DFT results

free pair of neutral chlorine and iodine atoms, lowest electronic state found, spin-unrestricted
functional: scalar-relativistic r2SCAN
⟨S²⟩ value at R = 1.2 Å: 0.00
⟨S²⟩ value at R = 1.3 Å: 0.00
⟨S²⟩ value at R = 1.4 Å: 0.00
⟨S²⟩ value at R = 1.5 Å: 0.00
⟨S²⟩ value at R = 1.6 Å: 0.00
⟨S²⟩ value at R = 1.8 Å: 0.00

SiBr2I2 on Si-terminated NbSi2(10-12)
functional: rev-vdW-DF2
smallest bond length between I of the adsorbate and Nb of the surface: 3.03 Å
smallest bond length between I of the adsorbate and Si of the surface: 3.13 Å
max. Br-Si bond length (adsorbate): 2.24 Å
max. Si-I bond length (adsorbate): 2.55 Å

cubic Ge (germanium) in Fd-3m, no. 227
functional: RPBE
lattice constant a: 5.818 Å

gas-phase dissociative ionization e⁻ + Ti(OtBu)2 → Ti(OtBu) + OtBu⁺ (rearranged) + 2 e⁻
functional: PBE0-D3(BJ)//ωB97X-D3(BJ)
remark: not checked against measurements; a ground state's spin is unsure
minimum energy thermochemically required for the reaction at 0 K: 10.99 eV

on Ir(211), the step Ir(cyclo-C(CHCH3)CHCHCHCH)(a) → Ir(a) + cyclo-C(CHCH3)CHCHCHCH(a)
functional: RPBE//rev-vdW-DF2
remark: this method puts whole depositions too far uphill
reaction energy E_rxn, non-interacting separate adsorbates: 0.52 eV

decomposition of surface-bound CCCHCHCHCHCHO to surface-bound CCCHCHCHCHCO and hydrogen adatom on Cu(111)
functional: RPBE//rev-vdW-DF2
remark: not checked against measurements
reaction energy E_rxn, non-interacting separate adsorbates: 0.00 eV

α-aluminum(III) oxide in R-3c, no. 167, Mn atom occupying an Al lattice site, charge -1, 5 unpaired electrons, no free-carrier scattering, 1e20 defects/cm³, averaged over directions
functional: PBEsol (partly with r2SCAN force constants) + T-matrix and Boltzmann transport
remark: the same calculation in r2SCAN missed its lab check on dopants that give free carriers; leaves out scattering by the defect's spin or reorientation
LTC at 300 K with the defect modelled solely by its mass difference ΔM: 33.8 W/m·K

clean β-Si3N4(10-10) surface, surface Si atom (bonded to 4 N; 0.6 Å below the surface's top heavy atom; one of 3 alike)
functional: r2SCAN on r2SCAN+rVV10 geometries
Si Bader charge (ground state): 2.99 e
Bader charge on Si in the core-hole state, including the charge of the hole: 2.78 e

4H-carborundum in P63mc, no. 186, Ir atom occupying a Si lattice site, 4H polytype, hexagonal (h) Si site, charge +1
functional: r2SCAN meta-GGA
minimum principal value of the onsite force-constant tensor Φ_ii of the iridium atom: 23.1 eV/Å²
on-site IFC of Ir (intermediate axis): 23.1 eV/Å²
on-site spring constant k_max of iridium in the direction of greatest stiffness: 23.5 eV/Å²

gas-phase dissociation SnCl2(NEt2)⁺ (in loosely held pieces) → SnCl(NEt2)⁺ + Cl
functional: ωB97M-V//ωB97X-D3(BJ)
remark: not checked against measurements
E_diss at 0 K: 3.89 eV

amorphous indium-gallium oxide (3:1 In:Ga), O atom (bonded to 2 In and 2 Ga; 3.86 Å from the defect) at an O vacancy holding two H (charge 0; as two H on metals; the missing O was bonded to 3 In; nearest metals In at 1.9 Å, In at 2.1 Å, In at 2.1 Å, In at 3.7 Å and In at 3.7 Å)
functional: r2SCAN meta-GGA
remark: such values missed their lab check; a learned potential made the glass; the sign means little, as η is near 1
¹⁷O quadrupolar coupling constant C_Q: -2.89 MHz
asymmetry parameter of the nuclear quadrupole interaction: 0.94

glassy Al2SiO5, one triplet O2 molecule, at one cell's lowest site, centred 2.72 Å from the nearest atom of the undisturbed glass, closest contact O to Al 2.67 Å, at rest
functional: r2SCAN+rVV10
remark: a learned potential made the glass; the search can miss sites where the gas takes an electron or reacts
Bader charge q_mol of the molecule: -0.04 e
guest-to-free-molecule spin moment ratio: 0.98
bond length r of the molecule: 1.224 Å
maximum host-atom displacement: 0.06 Å
strain energy of the glass network: 0.02 eV

hydroxylated α-cristobalite SiO2(101) with 4.9 single silanols per nm², reaction O-SiH(NMe2)2* + H2O2 → O-Si(NMe2)2(OH)* + H2O (oxidant's insertion; following O-H* + SiH(NMe2)3 → O-SiH(NMe2)2* + HNMe2; the grafted Si is bonded to one O of the surface), 1.63 nm² cell
functional: transition-state theory on rev-vdW-DF2//r2SCAN+rVV10
remark: not checked against measurements
log₁₀ of the first-order rate constant for reaction from the adsorbed state, in s⁻¹, at 300 °C: 7.4
log₁₀ of the first-order rate constant for reaction from the adsorbed state, in s⁻¹, at 400 °C: 8.3

the gas-phase addition WO2Cl2 + Si2H6 → W(SiH3O)2Cl2
functional: transition-state theory with Eckart tunneling on ωB97M-V//ωB97X-D3(BJ)
remark: not checked against measurements; spin-contaminated; needs a change of spin, so may be far slower; may be far slower at low pressure; a path in another spin may be far faster; strong spin-orbit coupling is left out
singlet-channel log₁₀[k_∞(100 °C)/(cm³ molecule⁻¹ s⁻¹)]: -43.3
singlet-channel log₁₀[k_∞(200 °C)/(cm³ molecule⁻¹ s⁻¹)]: -37.2
singlet-channel log₁₀[k_∞(300 °C)/(cm³ molecule⁻¹ s⁻¹)]: -33.3
singlet-channel log₁₀[k_∞(400 °C)/(cm³ molecule⁻¹ s⁻¹)]: -30.5

wurtzite ZnO in P63mc, B on Zn's site, charge +1, no free-carrier scattering, 1e20 defects/cm³
functional: r2SCAN + T-matrix and Boltzmann transport
remark: this method missed its lab check on dopants that give free carriers; the defect's scattering is probably a little low; the longest shear waves are probably too slow
defect contribution to the mean phonon scattering rate at 0.5 THz: 0.070 ns⁻¹
defect contribution to the mean phonon scattering rate at 1 THz: 0.76 ns⁻¹

wurtzite gallium mononitride, diffusion of interstitial Ta, path: the lowest for long-range travel within one plane, charge +2
functional: r2SCAN meta-GGA
remark: a rival form or path lies close; the supercell may bias an open shell's anisotropy; a doubtful electronic state; not checked against measurements
energy barrier to migration with the cell volume changed hydrostatically by -1.5%: 1.233 eV
energy barrier to migration with the cell volume changed hydrostatically by +1.5%: 1.159 eV
hopping barrier for (001) biaxial strain of +2%: 0.925 eV
diffusion barrier for the most favourable orientation under uniaxial [100] loading, strain -1%: 1.131 eV
diffusion barrier for the most favourable orientation under uniaxial [100] loading, strain +1%: 1.093 eV